| compound | space group | system | method | remark | result | measured |
|---|---|---|---|---|---|---|
| tetragonal AuGaTe2 | I-42d | neutral interstitial O, supercell size: 32 atoms, reference: pure elements | DFT-HSE06 | doubtful: it includes the strain energy of another functional's geometry | defect formation enthalpy ΔH_f -0.73 eV | - |
| KNaCu2Te2 | P-3m1 | Sb substituting for Te, 1 in 8 | DFT-HSE06 | doubtful | computed largest spacing between adjacent energy levels near the Fermi level 1.398 eV; cell spin magnetic moment 0.000 μB; largest local magnetic moment (spin contribution) 0.000 μB | - |
| Hf6Fe5Ni | Immm | neutral Hf-on-Fe antisite (site 2 of 3), 24-atom cell, from the pure elements | mBEEF | doubtful: it includes the strain energy of another functional's geometry | defect formation enthalpy ΔH_f 2.75 eV | - |
| tetragonal MgYPt2 | P4/mmm | - | DFT-HSE06 | - | mean density of states in a window of roughly ±0.2 eV centred on E_F 0.213 states/eV per atom | - |
| Sc5Se4 | I4/m | Br substituting for Se, 1 in 12 | DFT-r2SCAN | - | unit-cell parameter a 10.54 Å; unit-cell edge length c 3.756 Å; average nearest-neighbor distance at the 6-coordinate dopant site 2.841 Å; atomic volume change ΔΩ/Ω_0 -0.062 % | - |
| orthorhombic Li3Ta2NbCo3Al3 | Imm2 | - | r²SCAN+rVV10 | - | formation energy -0.30 eV per atom | - |
| hexagonal YGa2 | P6/mmm | - | DFT-PBEsol | - | computed band gap 0.00 eV | band gap 0 eV (C32, a metal, no gap) |
| monoclinic SrAgSbSe3 | P2_1/m | - | DFT-PBEsol | - | effective mass of electrons 0.22 m_0 | - |
| (100) tetragonal CaIrCoSi2 surface | I-4m2 | 4.0-Å-thick slab | optB88-vdW | - | electron work function 4.00 eV | - |
| ZrSe2Br2 | C2/m | Te substituting for Br, 1 in 12 | r²SCAN+D3(BJ) | - | cell spin magnetic moment 1 μB; largest local magnetic moment (spin contribution) 0.524 μB | - |
| monoclinic Rh3IrGe4 | Pm | neutral vacant Ge site (site 4 of 4), supercell size: 32 atoms, reference: pure elements | DFT-r2SCAN | - | defect formation enthalpy ΔH_f 3.13 eV | - |
| rhombohedral Ca2Ir3Si | R-3m | neutral vacant Si site, supercell of 24 atoms | DFT-PBEsol | - | mean density of states in a window of roughly ±0.4 eV centred on E_F 0.708 states/eV per atom | - |
| SrRhGa3 | I4mm | - | DFT-PBEsol | - | mean density of states in a window of roughly ±0.2 eV centred on E_F 0.526 states/eV per atom; G_VRH 29.41 GPa; E_VRH 77.92 GPa; elastic stiffness constant C11 112.1 GPa; elastic stiffness constant C12 34.85 GPa; elastic stiffness constant C13 65.69 GPa | - |
| orthorhombic P2S3 | Pmn2_1 | - | DFT (LDA) | - | computed smallest direct gap 2.320 eV | - |
| monoclinic CaLa2SnN | P2/m | P-for-N substitution, 1 of 6 replaced | r²SCAN+D3(BJ)-ATM | - | ΔE_sub 1.36 eV | - |
| MgIrRhAl | F-43m | (110) surface, 6.4 Å film | DFT-r2SCAN | - | average distance from each atom to its closest neighbor 2.564 Å; film thickness (nucleus to nucleus) 4.824 Å; shortest interatomic distance 2.519 Å | - |
| tetragonal LaTi2Rh2 | I4/mmm | Lu-for-La substitution, 1 of 5 replaced | DFT-PBEsol | - | ΔE_sub 0.03 eV | - |
| trigonal CV2 | P-3m1 | In-for-vanadium substitution, 1 of 18 replaced | DFT-r2SCAN | - | unit-cell parameter a 2.902 Å; unit-cell edge length c 4.556 Å; average nearest-neighbor distance at the 3-coordinate dopant site 2.293 Å; atomic volume change ΔΩ/Ω_0 3.019 % | - |
| KAs | P212121 | (001) surface, 5.8 Å film | DFT-r2SCAN | - | ionization potential (IP) 2.04 eV | - |
| Ca2Pt7CuP3 | I-4m2 | neutral H interstitial, 26-atom cell, from the pure elements | PET-OMAD-S (machine-learned potential) | - | defect formation enthalpy ΔH_f 0.28 eV | - |
| Th2Pd2In | P4/mbm | neutral Th-on-In antisite, 30-atom cell | DFT-HSE06 | - | mean density of states in a window of roughly ±0.4 eV centred on E_F 0.629 states/eV per atom | - |
| rhombohedral CuCo3Ni2S8 | R3m | - | DFT-HSE06 | - | mean density of states in a window of roughly ±0.4 eV centred on E_F 0.324 states/eV per atom | - |
| orthorhombic Cs2SnBr2Cl2I2 | Fmmm | - | DFT-r2SCAN | - | volume per atom 38.6 Å3/atom | - |
| tetragonal ordered Sr0.8Ca0.2S | I4/mmm | - | DSH | - | computed largest spacing between adjacent energy levels near the Fermi level 4.292 eV; computed HOMO-LUMO energy gap ΔE_HL 4.292 eV | - |